We ran SevenNet-l3i5 (machine-learned potential) on ScLu$_2$Mg$_3$N$_3$O$_3$ (C2/m, No. 12) and found that its VRH shear modulus G is 111.8 GPa, its polycrystalline Young's modulus (Hill) is 273.3 GPa, its maximum zone-centre vibrational frequency of the computational cell is 618.0 cm⁻¹, its E$_{mix}$ (ref. MgScNO and MgLuNO, both P4/mmm) is 3.871 meV/atom, its Poisson's ratio (Voigt–Reuss–Hill average) is 0.223 and its isotropic aggregate V$_P$ is 6.854 km s⁻¹.
When Pd$_2$Ta$_3$ (I4/mmm, No. 139) is calculated with PET-MAD-S 1.6 (machine-learned potential), the VRH shear modulus G is 47.96 GPa, the polycrystalline Young's modulus (Hill) is 132.0 GPa, the elastic stiffness c11 is 203.6 GPa, the elastic stiffness c12 is 189.5 GPa, the elastic stiffness c13 is 143.4 GPa and the elastic stiffness c33 is 237.3 GPa.
We ran PET-OMat-S (machine-learned potential) on InGaNAs (R3m) and found that its VRH shear modulus G is 27.78 GPa, its polycrystalline Young's modulus (Hill) is 73.88 GPa, its elastic stiffness c11 is 104.9 GPa, its elastic stiffness c12 is 57.07 GPa, its elastic stiffness c13 is 42.95 GPa and its elastic stiffness c33 is 161.1 GPa.
When Li9MgCo2O3 (P-3m1) is calculated with PET-OMat-S (machine-learned potential), the VRH shear modulus G is 23.77 GPa, the polycrystalline Young's modulus (Hill) is 60.64 GPa, the maximum zone-centre vibrational frequency of the computational cell is 518.1 cm⁻¹, the Poisson's ratio (Voigt–Reuss–Hill average) is 0.275, the isotropic aggregate V$_P$ is 5.895 km s⁻¹ and the polycrystalline transverse sound velocity is 3.282 km s⁻¹.
When Nowotny–Juza MgLiAs is calculated with r²SCAN, the VRH shear modulus G is 40.57 GPa, the polycrystalline Young's modulus (Hill) is 95.96 GPa, the elastic stiffness c11 is 102.7 GPa, the elastic stiffness c12 is 24.27 GPa, the elastic stiffness c44 is 41.52 GPa and the Poisson's ratio (Voigt–Reuss–Hill average) is 0.183.
When BaZnIn4 (Cmcm) is calculated with GGA-PBEsol, the VRH shear modulus G is 18.81 GPa, the polycrystalline Young's modulus (Hill) is 49.28 GPa, the Poisson's ratio (Voigt–Reuss–Hill average) is 0.310, the isotropic aggregate V$_P$ is 3.114 km s⁻¹, the polycrystalline transverse sound velocity is 1.635 km s⁻¹ and the θ$_D$ from the mean sound velocity is 183.7 K.
When Al$_2$Co$_5$Ti$_3$ (P4/mmm, No. 123) is calculated with r²SCAN (remark: doubtful), the VRH shear modulus G is 105.1 GPa, the polycrystalline Young's modulus (Hill) is 262.0 GPa, the elastic stiffness c11 is 294.8 GPa, the elastic stiffness c12 is 115.5 GPa, the elastic stiffness c13 is 105.0 GPa and the elastic stiffness c33 is 306.2 GPa.
We ran PET-MAD-S 1.6 (machine-learned potential) on BaSrBiAt (R3m) and found that its VRH shear modulus G is 12.34 GPa, its polycrystalline Young's modulus (Hill) is 31.02 GPa, its elastic stiffness c11 is 38.70 GPa, its elastic stiffness c12 is 13.53 GPa, its elastic stiffness c13 is 14.35 GPa and its elastic stiffness c33 is 30.65 GPa.
When Bi$_2$AuRb$_2$Cs$_3$ (R$\bar{3}$m, No. 166) is calculated with r²SCAN, the VRH shear modulus G is 6.19 GPa, the polycrystalline Young's modulus (Hill) is 16.19 GPa, the elastic stiffness c11 is 26.57 GPa, the elastic stiffness c12 is 10.75 GPa, the elastic stiffness c13 is 4.32 GPa and the elastic stiffness c33 is 34.04 GPa.
When Zr$_6$C$_2$N (P4$_2$/mnm, No. 136) is calculated with PET-OMAD-S (machine-learned potential), the VRH shear modulus G is 75.79 GPa, the polycrystalline Young's modulus (Hill) is 195.8 GPa, the elastic stiffness c11 is 205.0 GPa, the elastic stiffness c12 is 155.9 GPa, the elastic stiffness c13 is 94.41 GPa and the elastic stiffness c33 is 315.6 GPa.
When InZn$_2$La$_2$ (P4/mbm, No. 127) is calculated with PET-OMAD-S (machine-learned potential), the VRH shear modulus G is 24.82 GPa, the polycrystalline Young's modulus (Hill) is 65.11 GPa, the elastic stiffness c11 is 90.44 GPa, the elastic stiffness c12 is 30.89 GPa, the elastic stiffness c13 is 47.77 GPa and the elastic stiffness c33 is 85.66 GPa.
When AuV$_2$ (C2/m, No. 12) is calculated with MACE-MPA-0 (machine-learned potential), the VRH shear modulus G is 49.31 GPa, the polycrystalline Young's modulus (Hill) is 132.9 GPa, the Poisson's ratio (Voigt–Reuss–Hill average) is 0.348, the isotropic aggregate V$_P$ is 4.322 km s⁻¹, the polycrystalline transverse sound velocity is 2.088 km s⁻¹ and the θ$_D$ from the mean sound velocity is 285.7 K.
We ran MACE-MPA-0 (machine-learned potential) on MgK$_2$GeSe$_4$ (I$\bar{4}$2m, No. 121) and found that its VRH shear modulus G is 5.79 GPa, its polycrystalline Young's modulus (Hill) is 15.81 GPa, its elastic stiffness c11 is 28.75 GPa, its elastic stiffness c12 is 12.75 GPa, its elastic stiffness c13 is 8.57 GPa and its elastic stiffness c33 is 67.97 GPa.
We ran r²SCAN on BaIn2O4 (Fd-3m) and found that its VRH shear modulus G is 24.39 GPa, its polycrystalline Young's modulus (Hill) is 68.60 GPa, its elastic stiffness c11 is 135.2 GPa, its elastic stiffness c12 is 115.0 GPa, its elastic stiffness c44 is 43.43 GPa and its Poisson's ratio (Voigt–Reuss–Hill average) is 0.406.
When Ga$_2$InPtLa (P4/nmm, No. 129) is calculated with PET-MAD-S 1.6 (machine-learned potential), the VRH shear modulus G is 25.75 GPa, the polycrystalline Young's modulus (Hill) is 69.55 GPa, the elastic stiffness c11 is 120.2 GPa, the elastic stiffness c12 is 48.11 GPa, the elastic stiffness c13 is 61.27 GPa and the elastic stiffness c33 is 117.0 GPa.
We ran MACE-MPA-0 (machine-learned potential) on Al$_2$Ag$_5$CuNi$_2$ (Pm, No. 6) and found that its VRH shear modulus G is 30.66 GPa, its polycrystalline Young's modulus (Hill) is 82.71 GPa, its maximum zone-centre vibrational frequency of the computational cell is 253.3 cm⁻¹, its E$_{mix}$ (ref. NiCu$_3$Al and NiAg$_3$Al, both R3m) is 24.24 meV/atom, its Poisson's ratio (Voigt–Reuss–Hill average) is 0.349 and its isotropic aggregate V$_P$ is 4.001 km s⁻¹.
We ran MACE-MPA-0 (machine-learned potential) on Sc$_2$Ca$_2$Sb$_2$P (I4/mmm, No. 139) and found that its VRH shear modulus G is 31.61 GPa, its polycrystalline Young's modulus (Hill) is 78.89 GPa, its elastic stiffness c11 is 129.4 GPa, its elastic stiffness c12 is 14.54 GPa, its elastic stiffness c13 is 17.19 GPa and its elastic stiffness c33 is 113.2 GPa.
We ran Stillinger-Weber (force field) on ordered Cd0.4Zn0.6Se0.2S0.2Te0.6 (Cm) and found that its VRH shear modulus G is 25.56 GPa, its polycrystalline Young's modulus (Hill) is 66.90 GPa, its maximum zone-centre vibrational frequency of the computational cell is 408.6 cm⁻¹, its E$_{mix}$ (ref. Cd$_2$Zn$_3$S$_2$Te$_3$ and Cd$_2$Zn$_3$Se$_2$Te$_3$, both R3m) is -0.034 meV/atom, its Poisson's ratio (Voigt–Reuss–Hill average) is 0.308 and its isotropic aggregate V$_P$ is 4.078 km s⁻¹.
When ZnTlLiSe$_2$ (C2/m, No. 12) is calculated with MACE-MPA-0 (machine-learned potential), the VRH shear modulus G is 10.81 GPa, the polycrystalline Young's modulus (Hill) is 27.61 GPa, the Poisson's ratio (Voigt–Reuss–Hill average) is 0.277, the isotropic aggregate V$_P$ is 2.477 km s⁻¹, the polycrystalline transverse sound velocity is 1.376 km s⁻¹ and the θ$_D$ from the mean sound velocity is 155.5 K.
When Zr6PdSe2 (P-62m) is calculated with PET-MAD-S 1.6 (machine-learned potential), the VRH shear modulus G is 57.19 GPa, the polycrystalline Young's modulus (Hill) is 149.3 GPa, the elastic stiffness c11 is 194.9 GPa, the elastic stiffness c12 is 80.15 GPa, the elastic stiffness c13 is 100.1 GPa and the elastic stiffness c33 is 204.3 GPa.
We ran PET-OMAD-S (machine-learned potential) on Ga$_3$InAs$_2$Sb$_2$ (Cmm2, No. 35) and found that its VRH shear modulus G is 28.13 GPa, its polycrystalline Young's modulus (Hill) is 71.51 GPa, its Poisson's ratio (Voigt–Reuss–Hill average) is 0.271 and its empirically estimated Vickers hardness is 4.248 GPa.
When Cu$_2$RuNi$_2$Ir (C2/m, No. 12) is calculated with MACE-MPA-0 (machine-learned potential), the VRH shear modulus G is 87.93 GPa, the polycrystalline Young's modulus (Hill) is 231.5 GPa, the maximum zone-centre vibrational frequency of the computational cell is 226.8 cm⁻¹, the E$_{mix}$ (ref. IrNi$_3$Cu$_2$ and IrRu$_3$Cu$_2$, both P$\bar{3}$m1) is 31.57 meV/atom, the Poisson's ratio (Voigt–Reuss–Hill average) is 0.316 and the isotropic aggregate V$_P$ is 5.244 km s⁻¹.
When CuZr$_4$As (P4/mcc, No. 124) is calculated with MACE-MPA-0 (machine-learned potential), the VRH shear modulus G is 46.33 GPa, the polycrystalline Young's modulus (Hill) is 122.7 GPa, the elastic stiffness c11 is 180.7 GPa, the elastic stiffness c12 is 88.54 GPa, the elastic stiffness c13 is 86.21 GPa and the elastic stiffness c33 is 167.0 GPa.
When rock-salt CaO (Fm-3m) is calculated with rigid-ion Morse (force field), the VRH shear modulus G is 65.91 GPa, the polycrystalline Young's modulus (Hill) is 167.2 GPa, the elastic stiffness c11 is 269.2 GPa, the elastic stiffness c12 is 45.59 GPa, the elastic stiffness c44 is 45.59 GPa and the Poisson's ratio (Voigt–Reuss–Hill average) is 0.268. Experiment gives CaO (Fm-3m) a shear modulus of 80.59 GPa (lime, 298 K), a Young's modulus of 200 GPa (ceramic), a C11 of 223 GPa (NaCl type, single crystal, 298 K), a C12 of 60 GPa (lime, single crystal, 298 K), a C44 of 80.32 GPa (rock salt, 298 K, sound velocities) and a Poisson's ratio of 0.23.